First-principles data

monoclinic GaLa₂SbTe₆ [Cm] by HSE06+D3(BJ) (remark: doubtful: this method may have relaxed the cell to another structure than the given one) -> computed energy gap 0.65 eV
HfZrSe3Te [P3m1], +1% biaxial strain in the (0001) plane by rVV10 -> computed energy gap 0.00 eV
triclinic Pd₂RbCs₃TeSe₃ [P1] by r²SCAN -> cell volume per atom 33.6 Å3/atom
tetragonal Al₄InPt₅ [P4/mmm] by MACE-MPA-0 (machine-learned potential) -> cell volume per atom 15.4 Å3/atom
monoclinic Si₂GeAl [Cm] by GGA-PBEsol -> DOS within ~0.2 eV of EF 0.347 states/eV per atom, mean magnitude of the group velocity on the Fermi surface 8.914 10⁵ m/s, ħω_p (directional average) 7.876 eV, orientation-averaged ρλ product 9.064 10⁻¹⁶ Ω m²
BaAu2Bi2 [P21/m], on the lattice of BaAu2Sb2 by GGA-PBEsol -> mean nearest-neighbour (NN) spacing 2.857 Å, mean first-shell distance at the Bi site 2.821 Å
monoclinic Zn₃Sr₂BaO₆ [C2], external pressure of 4.5 GPa by GGA-PBEsol -> cell volume per atom 14.8 Å3/atom
monoclinic MnCa₂N₂ [C2/m] by r²SCAN -> maximum atom-resolved spin moment 2.209 μ_B
monoclinic Sc₄Se₅S [Pm] by HSE -> E_form -1.97 eV/atom
ZnAg [P4/nmm] by HSE -> computed energy gap 0.00 eV [experiment: ZnAg (phase not stated): band gap 0 eV (metallic, no gap)]
gamma-magnesium orthogermanate by HSE -> computed energy gap 5.24 eV [experiment: Mg2GeO4 (spinel, Fd-3m): optical gap 5.1 eV (film, spectroscopic ellipsometry)]
rhombohedral Al₂B₃N₅ [R3m], -2.25% (0001) biaxial strain by LDA -> cell volume per atom 7.2 Å3/atom
cubic TaCsF₃ [Pm3̄m], fixed CsVF₃ cell by r2SCAN+D3(BJ) (remark: doubtful: a missing or small moment may come from starting with too little spin, or none) -> DOS within ~0.4 eV of EF 0.809 states/eV per atom
orthorhombic CuPt₂Rh [Pmmm] by rev-vdW-DF2+SOC -> DOS within ~0.2 eV of EF 1.210 states/eV per atom
Cu4As [I4/m] by r2SCAN+D3(BJ) -> DOS within ~0.2 eV of EF 0.282 states/eV per atom
trigonal Au₂LaBaAs₂ [P3̄m1] by SCAN -> DOS within ~0.2 eV of EF 0.423 states/eV per atom
hexagonal Al₃Nb₄ [P6/mmm] by HSE -> DOS within ~0.2 eV of EF 0.620 states/eV per atom
CdZn2SeTe2 [P2], +1.2% uniaxial strain along [010] by GGA-PBEsol -> total energy per atom referenced to zero strain 0.681 meV/atom, stress along the uniaxial loading direction (positive for tension) 0.733 GPa
tetragonal Co₂LaGeP [I4mm] by r²SCAN -> cell volume per atom 16.3 Å3/atom
orthorhombic VTaNb [Imma], [100], [001] shear strain component = +3% by SevenNet-l3i5 (machine-learned potential) -> total energy per atom referenced to zero strain 1.153 meV/atom, shear component of the stress tensor 0.720 GPa
monoclinic V₂CuTe₄ [C2/m] by PBEsol+DMFT -> largest long-lived d-shell local moment in the paramagnetic state 2.194 μ_B, largest instantaneous d-electron local moment 2.698 μ_B
rhombohedral W₄Ta [R3̄m], +2% (112̄0) biaxial strain by EAM (force field) (remark: without LO-TO splitting) -> highest optical phonon frequency at Γ 192 cm-1
ScGaN2 [P2/m], +1.2% biaxial strain in the (100) plane by HSE -> minimum optical phonon frequency ω_min at the Γ point (imaginary modes negative) -35.93 cm-1
orthorhombic CdZnCuTi [Pmmm], fixed TiCuZnAl cell by r²SCAN -> minimum optical phonon frequency ω_min at the Γ point (imaginary modes negative) 111.2 cm-1